Calculated properties

crystal	symmetry	system	method	remark	result
CuPd	Pm-3m	tensile axis ∥ [111], all other σij = 0	r2SCAN	-	lateral strain ε_lat normal to the plane containing the load axis and [1-10] at 1% longitudinal tensile strain -0.3 %; lateral strain ε_lat normal to the plane containing the load axis and [1-10] at 2.5% longitudinal tensile strain -0.7 %; lateral strain ε_lat normal to the plane containing the load axis and [1-10] at 5% longitudinal tensile strain -1.3 %; lateral strain ε_lat normal to the plane containing the load axis and [1-10] at 7.5% longitudinal tensile strain -1.9 %
CdSe	F-43m	tensile axis ∥ [110], all other σij = 0	r2SCAN	-	lateral strain ε_lat normal to the plane containing the load axis and [001] at 15% longitudinal tensile strain 1.7 %; lateral strain ε_lat normal to the plane containing the load axis and [001] at 17.5% longitudinal tensile strain 1.9 %; lateral strain ε_lat normal to the plane containing the load axis and [001] at 20% longitudinal tensile strain 2.1 %; lateral strain ε_lat normal to the plane containing the load axis and [001] at 22.5% longitudinal tensile strain 1.8 %
TiAl	P4/mmm	L1_0 phase compressed along [110] with lateral and shear stresses relaxed	r2SCAN	-	lateral strain normal to both the load axis and [001] at 0.8% axial compression 0.1 %; lateral strain normal to both the load axis and [001] at 2% axial compression 0.3 %; lateral strain normal to both the load axis and [001] at 4% axial compression 0.5 %; lateral strain normal to both the load axis and [001] at 6% axial compression 0.8 %; lateral strain normal to both the load axis and [001] at 8% axial compression 0.9 %; lateral strain normal to both the load axis and [001] at 10% axial compression 1.1 %
Ru	P6_3/mmc	ordered alloy with Sb on 1 of 16 Ru sites, neutral Ru15Sb supercell, space group P-6m2, uniaxial tension along [0001], all other stress components relaxed	r2SCAN	run without spin, though a magnetic state lies lower at the highest stress	lateral strain ε_lat normal to the plane containing the load axis and [2-1-10] at 1% longitudinal tensile strain -0.2 %; lateral strain ε_lat normal to the plane containing the load axis and [2-1-10] at 2.5% longitudinal tensile strain -0.6 %; lateral strain ε_lat normal to the plane containing the load axis and [2-1-10] at 5% longitudinal tensile strain -1.0 %; lateral strain ε_lat normal to the plane containing the load axis and [2-1-10] at 7.5% longitudinal tensile strain -1.5 %; lateral strain ε_lat normal to the plane containing the load axis and [2-1-10] at 8.8% longitudinal tensile strain -1.7 %; lateral strain ε_lat normal to the plane containing the load axis and [2-1-10] at 10% longitudinal tensile strain -1.9 %